In5AlN5As (P1), Zn substituting for In (site 3 of 5), 1 in 10 by PBEsol -> D(E) averaged from about 0.4 eV below to about 0.4 eV above E_F 0.055 states/eV per atom
CuNi2Ti (P4/mmm), neutral copper-on-nickel antisite (Cu(Ni)), 32-atom supercell by PBEsol -> D(E) averaged from about 0.4 eV below to about 0.4 eV above E_F 0.572 states/eV per atom
V6Ti2C4As3P (Cm) by HSE06 (remark: doubtful: the average over energy may be far from the value at the Fermi level itself, and can even change the other way) -> D(E) averaged from about 0.4 eV below to about 0.4 eV above E_F 0.288 states/eV per atom
PtRuHfSi2 (I-4m2), neutral ruthenium-on-platinum antisite (Ru(Pt)), 45-atom supercell by TASK -> D(E) averaged from about 0.4 eV below to about 0.4 eV above E_F 0.330 states/eV per atom
rutile-type ruthenium(IV) oxide, cobalt dopant on a ruthenium site (Co(Ru)), doped with 12.5% cobalt by OFR2 -> D(E) averaged from about 0.4 eV below to about 0.4 eV above E_F 0.625 states/eV per atom
VMo3Se8 (Pmm2), neutral selenium vacancy (Vac(Se)) (site 2 of 4), 24-atom supercell by rVV10 -> D(E) averaged from about 0.4 eV below to about 0.4 eV above E_F 0.351 states/eV per atom, spin polarization near the Fermi level -5.56 %, total spin magnetic moment of the cell 1.141 μB, largest single-site spin moment (m_max) 0.716 μB
vanadium dioxide(R) by MN15-L -> D(E) averaged from about 0.4 eV below to about 0.4 eV above E_F 0.425 states/eV per atom, spin polarization near the Fermi level 100 %, largest single-site spin moment (m_max) 1.256 μB
A15 InNb3, titanium dopant on an indium site (Ti(In)), 1/8 substitution by r²SCAN+rVV10 -> D(E) averaged from about 0.4 eV below to about 0.4 eV above E_F 1.142 states/eV per atom
CdFe2Mn (P4/mmm) by r²SCAN -> D(E) averaged from about 0.4 eV below to about 0.4 eV above E_F 0.746 states/eV per atom, spin polarization near the Fermi level -60.74 %, largest single-site spin moment (m_max) 3.783 μB
AlAgAu2Te4 (I-42m), bismuth dopant on a gold site (Bi(Au)), 1/8 substitution by r²SCAN -> D(E) averaged from about 0.4 eV below to about 0.4 eV above E_F 0.486 states/eV per atom
Pt5Rh3 (I4/mmm) by optB86b-vdW -> D(E) averaged from about 0.4 eV below to about 0.4 eV above E_F 1.609 states/eV per atom
corundum-type vanadium(III) oxide, lead dopant on a vanadium site (Pb(V)), 1/16 substitution by MS1 -> D(E) averaged from about 0.4 eV below to about 0.4 eV above E_F 0.255 states/eV per atom, spin polarization near the Fermi level 99.85 %, total spin magnetic moment of the cell 29 μB, largest single-site spin moment (m_max) 1.964 μB
ThCr2Si2-type Co2SrSi2, neutral cobalt vacancy (V(Co)), 25-atom supercell by GAM (remark: doubtful: it relaxed to a cell whose proportions differ from the given one's by over 8%) -> D(E) averaged from about 0.4 eV below to about 0.4 eV above E_F 0.571 states/eV per atom
ZnRh2Mg2 (P4/mbm), neutral magnesium-on-zinc antisite (Mg(Zn)), 40-atom supercell by LDA -> D(E) averaged from about 0.4 eV below to about 0.4 eV above E_F 0.538 states/eV per atom
Sr3CaZn4 (P4/mmm), La substituting for Ca, 1 in 4 by BEEF-vdW -> D(E) averaged from about 0.4 eV below to about 0.4 eV above E_F 0.715 states/eV per atom
AlB2-type vanadium diboride by LDA+SOC -> D(E) averaged from about 0.4 eV below to about 0.4 eV above E_F 0.409 states/eV per atom
ZnNi2Ca2 (Immm) by HISS -> D(E) averaged from about 0.4 eV below to about 0.4 eV above E_F 0.339 states/eV per atom
MgNi2Si2 (I4/mmm) by TM -> D(E) averaged from about 0.4 eV below to about 0.4 eV above E_F 0.483 states/eV per atom
Cu5Pt7 (C2) by HSE03 -> D(E) averaged from about 0.4 eV below to about 0.4 eV above E_F 0.637 states/eV per atom
Hf5Te4 (I4/m), phosphorus dopant on a tellurium site (P(Te)), 1/12 substitution by optPBE-vdW -> D(E) averaged from about 0.4 eV below to about 0.4 eV above E_F 0.629 states/eV per atom
TiZrHf2Si8 (C222), aluminum dopant on a silicon site (Al(Si)) (next to 2 Hf, 5 Si, 2 Ti and 1 Zr), doped with 6.25% aluminum by r²SCAN -> D(E) averaged from about 0.4 eV below to about 0.4 eV above E_F 0.359 states/eV per atom
Nb3Te4 (P63/m), zirconium dopant on a niobium site (Zr(Nb)), 1/12 substitution by r²SCAN+rVV10+SOC -> D(E) averaged from about 0.4 eV below to about 0.4 eV above E_F 0.399 states/eV per atom
Sr2BiF2 (I4/mmm), neutral Sr vacancy, 25-atom cell by OFR2 -> D(E) averaged from about 0.4 eV below to about 0.4 eV above E_F 0.193 states/eV per atom
Ta3Nb3Pt2 (R32) by MS2 -> D(E) averaged from about 0.4 eV below to about 0.4 eV above E_F 1.002 states/eV per atom